Calculated properties

We ran PBEsol on the neutral V_Sb defect in N1 Sb1 Sr2 Zn1 (space group P2₁/m) (calculated in a cell of 30 atoms) (remark: doubtful: the moment doesn't fit the electron count, so bands are partly filled on this k-mesh) and found that its total magnetization of the cell is 0.750 μB and its highest spin moment of any atom is 0.015 μB. When the (101̄0) facet of scandium tin nitride (Sc₂SnN) (space group P6₃/mmc) (14.1 Å thick film) is calculated with HSE06 (remark: doubtful: it includes the strain energy of another functional's geometry), the surface formation energy is 1.9 J m-2. We ran HISS on the Ba_Sr defect (14-fold site) in intermetallic Sr₃CuSn₃ (space group P1̄) (1 of 12 replaced) and found that its density of electronic states g(E) within roughly 0.4 eV on either side of the Fermi level is 0.244 states/eV per atom. We ran LDA on an intermetallic Pd₆AgZn₂(010) slab (space group Fmmm) (10.9 Å thick film) (remark: doubtful: it includes the strain energy of another functional's geometry) and found that its surface formation energy is 2.0 J m-2. When a (100)-oriented slab of intermetallic Mg₆AuGa (film thickness ca. 7 Å, Miller indices {110} in the underlying tetragonal lattice, Cd substitution at the outermost Mg positions) is calculated with r²SCAN, the density of electronic states g(E) within roughly 0.2 eV on either side of the Fermi level is 0.328 states/eV per atom. When the neutral V_Al defect (site 2 of 3) in ordered In₀.₂₅Al₀.₇₅P₀.₅As₀.₅ (space group Pm) (calculated in a cell of 32 atoms) is calculated with r²SCAN, the average outward movement of the atoms coordinating the defect site is -0.228 Å and the maximum host-atom displacement is 0.778 Å. We ran r²SCAN on the (010) surface of Y2Cu2Ga (space group C2/c) (10.8 Å film) and found that its theoretical electronic band gap is 0.0 eV. We ran r2SCAN+SOC on an intermetallic Nb₅W₄(100) slab (space group I4/mmm) (9.7 Å thick film) (remark: doubtful) and found that its density of electronic states g(E) within roughly 0.2 eV on either side of the Fermi level is 0.896 states/eV per atom. When A15 Ta₃Au is calculated with HSE12s, the density of electronic states g(E) within roughly 0.4 eV on either side of the Fermi level is 0.923 states/eV per atom. We ran r²SCAN on an AuCu I(101) slab (19.9 Å thick film) and found that its surface formation energy is 1.1 J m-2. When the neutral V_Pt defect (next to 3 Se and 3 Te) in ordered PtSe₁.₅Te₀.₅ (space group P1) (36-atom cell, μi = μi(pure element)) is calculated with MACE-MPA-0 (machine-learned potential) (remark: doubtful: it includes the strain energy of another functional's geometry), the ΔEf is 2.0 eV. We ran HSE06 on a B1 Cd1 Li1 O3(001) slab (space group P1̄) (5.5 Å thick film) and found that its theoretical electronic band gap is 4.5 eV. We ran PBEsol on an intermetallic Ir₃Zn₇(100) slab (space group C2/m) (13.3 Å thick film) and found that its theoretical electronic band gap is 0.0 eV. We ran HSE06 on the neutral Vac_V defect in intermetallic VPd₉Zn₂ (space group P4/mmm) (calculated in a cell of 48 atoms) and found that its density of electronic states g(E) within roughly 0.4 eV on either side of the Fermi level is 0.683 states/eV per atom. We ran HSE06 on an intermetallic VWFe₂(110) slab (space group P4/mmm) (7.8 Å thick film) and found that its density of electronic states g(E) within roughly 0.2 eV on either side of the Fermi level is 0.617 states/eV per atom. When a B1 Rb1 S3(001) slab (space group P2₁/c) (5.6 Å thick film) is calculated with WC, the CBM depth below vacuum is 2.3 eV. When a neutral Cu-on-Al antisite (site 5 of 6) in Pt3CuAl6 (space group P3m1) (40-atom cell, from the pure elements) is calculated with r2SCAN-L (remark: doubtful: it includes the strain energy of another functional's geometry), the ΔEf is 1.2 eV. When intermetallic Mg₂Pd₉Au (space group P4/mmm) is calculated with r2SCAN+rVV10, the density of electronic states g(E) within roughly 0.4 eV on either side of the Fermi level is 0.809 states/eV per atom. When intermetallic ZrCuIn (space group F4̄3m) is calculated with MACE-MPA-0 (machine-learned potential), the atomic volume is 21 Å^3/atom. When intermetallic NbWRuCo₅ (space group Pmm2) is calculated with r²SCAN, the a-axis length is 3.619 Å, the unit-cell edge length b is 3.652 Å and the length of lattice vector c is 7.253 Å. When the Mn_V defect in vanadium palladium gold sulfide (V₂PdAuS₄) (space group P3̄m1) (1 of 8 replaced) is calculated with PBEsol, the density of electronic states g(E) within roughly 0.4 eV on either side of the Fermi level is 0.406 states/eV per atom. We ran PET-OMat-S (machine-learned potential) on Sc5 Si1 Te4 (space group I4/m) and found that its atomic volume is 25 Å^3/atom. When an intermetallic FeCoNi₃(001) slab (space group Cmcm) (13.9 Å thick film) is calculated with LDA, the net spin moment is 1.3 Bohr magnetons per atom. We ran r2SCAN+rVV10 on an intermetallic Co₃Cu₄(112̄0) slab (space group R3m) (6.2 Å thick film) and found that its vacuum work function is 4.5 eV.